Simulation summary

Calculations on an O atom (bonded to 3 In and 1 Ga; 3.02 Å from the defect) at an O vacancy (charge +2; the missing O was bonded to 1 In, 1 Ga and 1 Zn; nearest metals Zn at 2.0 Å, In at 2.3 Å, Ga at 2.5 Å, Zn at 3.1 Å and In at 3.3 Å) in amorphous InGaZnO4 quenched at 270 K/ps with r2SCAN (remark: not checked against measurements; a learned potential made the glass; without the cell's charged background, about 0.2 eV higher per unit of positive charge; with the core hole its sign may differ) yield an initial-state O 1s core-level binding energy shift relative to the O average in the defect-free film of 0.34 eV and a ΔEB(O 1s, initial state) with respect to the same site in the defect-free cell of 0.39 eV.
With r2SCAN, we obtain for an O atom (bonded to 2 Ga and 2 Zn; 3.67 Å from the defect) at an O vacancy (charge 0; the missing O was bonded to 2 Ga and 2 Zn; nearest metals Ga at 1.5 Å, Ga at 1.7 Å, Zn at 2.5 Å, Zn at 2.6 Å and Ga at 3.3 Å) in amorphous Ga-Zn mixed oxide with a molar Ga-to-Zn ratio of 5:1 (remark: not checked against measurements; a learned potential made the glass; with the core hole its sign may differ) an initial-state O 1s core-level binding energy shift relative to the O average in the defect-free film of 0.26 eV and a ΔEB(O 1s, initial state) with respect to the same site in the defect-free cell of -0.12 eV.